Calculated properties

1. Co₅Rh (space group Cmmm, no. 65): DFT (r2SCAN) theoretical bandgap energy 0.00 eV